Calculated properties

formula; symmetry; system; method; remark; result
PbMgSeTe; No. 156; at 1.5 gigapascals; DFT-LDA; -; V/N 32 A^3/atom
MoSeS; C2/m; +2% biaxial strain in the (100) plane; GFN1-xTB (tight binding); doubtful: it relaxed to a cell whose proportions differ from the given one's by over 8%; "energy relative to the unstrained structure 7.830 meV atom⁻¹; direction-averaged in-plane stress σip (positive for tension) 3.181 GPa"
CoPd3Ni2Si3; I-4m2; -; SevenNet-l3i5 (machine-learned potential); -; heat of formation -0.1 eV atom⁻¹
TiWO5; Amm2; +2.4% biaxial strain in the (001) plane; DFT (PBE); -; V/N 14 A^3/atom
MgHgI4; No. 115; biaxially strained by +1.5% in the (001) plane, cell otherwise fixed; GW (G0W0 from LDA); -; computed band-gap energy 2.9 eV
Ga3AlN4; Pm; -; GFN1-xTB (tight binding); -; V/N 13 A^3/atom
HfTi2MoSi4; No. 25; -; r2SCAN meta-GGA; -; density of states N(E) averaged over approximately EF ± 0.2 eV 0.496 states/eV per atom
PdAuAgPb; No. 166; at 5 gigapascals; DFT (PBE); -; "unit-cell edge length a 4.716 Å; lattice parameter c 23.17 Å; calculated density 13.81 g/cc; average nearest-neighbour interatomic distance 2.873 Å; avg. NN distance at the Pb site (8 neighbors) 2.891 Å"
LaCuSTe; No. 14; biaxially strained by +1.5% in the (010) plane, cell otherwise fixed; DFT (PBEsol); -; "harmonic mean of the directional hole effective masses 0.312 m₀; energy relative to the unstrained structure 4.379 meV atom⁻¹; direction-averaged in-plane stress σip (positive for tension) 2.112 GPa"
Pt2GaAl2; No. 156; -; PET-OMat-S (machine-learned potential); without LO-TO splitting; highest phonon wavenumber at q = 0 (without LO–TO splitting) 311 cm^-1
CdZnSeTe; No. 160; under biaxial strain of +2.4% in the (10-10) plane; MACE-MPA-0 (machine-learned potential); -; "energy relative to the unstrained structure 7.093 meV atom⁻¹; direction-averaged in-plane stress σip (positive for tension) 1.552 GPa"
BaSrTi2O6; Fm-3m; -; DFT (PBEsol); -; "unit-cell edge length a 7.876 Å; calculated density 5.666 g/cc; average nearest-neighbour interatomic distance 2.132 Å"